formula	space group	system	method	remark	result
ordered In0.5Ga0.5Se0.5Te0.5	P3m1	-	DFT (LDA)	-	lowest ω_opt(Γ) (< 0 if imaginary) 17.77 cm-1
Ga4NP2As	P-4m2	-	r2SCAN+rVV10	doubtful: it includes the strain energy of another functional's geometry	heat of formation -0.37 eV/atom
ZrMoNiSi3	Amm2	on the lattice of ZrHfNiSi3	HSEsol	-	theoretical VBM–CBM gap 0.00 eV
SnHfO4	Pmmm	on the lattice of SnGeO4	DFT-PBEsol	without LO-TO splitting	highest Γ-point phonon frequency 932 cm-1
AgHg2AlTe4	I-42m	-	DFT-HSE06	-	theoretical minimum vertical band gap 0.913 eV
Ta3ZrW2	P4/mmm	+3% uniaxial strain along [001]	DFT-PBEsol	-	V/N 17.8 Å^3/atom
ordered CoAsSe0.25S0.75	R3	-	DFT-PBEsol	-	V/N 14.2 Å^3/atom
ZnAl2SnN4	Pm	-	DFT-PBEsol	-	theoretical minimum vertical band gap 0.788 eV
Ge7C3	Imm2	-	DFT (LDA)	doubtful: it includes the strain energy of another functional's geometry	heat of formation 0.55 eV/atom
IrAuSn4	P4/mmm	-	DFT-PBEsol	-	ρ(300 K) 19.8 μΩ cm
ordered Ca0.5Sr0.5S0.5Te0.5	R3m	-	optPBE-vdW	-	lowest ω_opt(Γ) (< 0 if imaginary) 102.3 cm-1
BaCuIn5	P4/mmm	-	DFT-PBEsol	without LO-TO splitting	highest Γ-point phonon frequency 148 cm-1
Mg4Ag3In	P4/mmm	-	SCAN+rVV10	-	N(E) within ~0.2 eV of E_F 0.244 states/eV per atom
Ti6ZnAl	Pm-3	-	HSEsol	-	V/N 15.8 Å^3/atom
Mg2PbHgTe4	P3m1	-	r2SCAN+rVV10	-	electron effective mass 0.17 m_e
MgScRhSn	F-43m	-	DFT-HSE06	-	N(E) within ~0.2 eV of E_F 0.422 states/eV per atom